Simulation summary

According to transition-state theory on PBEsol, an adsorbed Co monomer at a type-B step (triangular microfacet) on Rh(111) (remark: the same calculation in r2SCAN+rVV10 missed its lab check on barriers) has a k_hop,down per path (T = 25 °C) of 100 s⁻¹, a k_hop,down per path (T = 100 °C) of 13000 s⁻¹, a k_hop,down per path (T = 250 °C) of 3e+06 s⁻¹ and a k_hop,down per path (T = 400 °C) of 6.3e+07 s⁻¹. At the transition-state theory on RPBE with r2SCAN+rVV10's prefactor level, a single Au adatom at a type-A step edge (square microfacet) of Cu(111) (remark: the same calculation in r2SCAN+rVV10 missed its lab check on barriers) shows a k_hop,down per path (T = 25 °C) of 850000 s⁻¹, a k_hop,down per path (T = 100 °C) of 1.5e+07 s⁻¹, a k_hop,down per path (T = 250 °C) of 3.8e+08 s⁻¹ and a k_hop,down per path (T = 400 °C) of 2.3e+09 s⁻¹. At the transition-state theory on PBEsol with r2SCAN+rVV10's prefactor level, a single Ag adatom at a close-packed step of Ag(100) (remark: the same calculation in r2SCAN+rVV10 missed its lab check on barriers) shows a k_hop,down per path (T = 25 °C) of 2.2 s⁻¹, a k_hop,down per path (T = 100 °C) of 590 s⁻¹, a k_hop,down per path (T = 250 °C) of 340000 s⁻¹ and a k_hop,down per path (T = 400 °C) of 1.2e+07 s⁻¹. According to transition-state theory on RPBE with PBEsol's prefactor, a homoepitaxial Ru adatom at the A step of Ru(0001) (square microfacet, Sn in every third edge site) (remark: the same calculation in r2SCAN+rVV10 missed its lab check on barriers; the adatom is metastable, as it's lower once it enters or rearranges the surface; functionals disagree on its spin; the added element's arrangement is assumed) has a k_hop,down per path (T = 25 °C) of 0.029 s⁻¹, a k_hop,down per path (T = 100 °C) of 21 s⁻¹, a k_hop,down per path (T = 250 °C) of 37000 s⁻¹ and a k_hop,down per path (T = 400 °C) of 2.3e+06 s⁻¹. At the transition-state theory on PBEsol with r2SCAN+rVV10's prefactor level, an adsorbed Mo monomer at a type-B step (triangular microfacet) on Ir(111) (remark: the same calculation in r2SCAN+rVV10 missed its lab check on barriers) shows a k_hop,down per path (T = 25 °C) of 1400 s⁻¹, a k_hop,down per path (T = 100 °C) of 110000 s⁻¹, a k_hop,down per path (T = 250 °C) of 1.6e+07 s⁻¹ and a k_hop,down per path (T = 400 °C) of 2.5e+08 s⁻¹. According to transition-state theory on RPBE with r2SCAN+rVV10's prefactor, a Ti monomer at a close-packed step on Mo(110) (remark: the same calculation in r2SCAN+rVV10 missed its lab check on barriers) has a k_hop,down per path (T = 25 °C) of 3.8e-09 s⁻¹, a k_hop,down per path (T = 100 °C) of 6.6e-05 s⁻¹, a k_hop,down per path (T = 250 °C) of 4.5 s⁻¹ and a k_hop,down per path (T = 400 °C) of 2200 s⁻¹.